Computed values

- Sc₂SbS (Pnma): DFT (r2SCAN) average volume per atom 22.2 Å³ per atom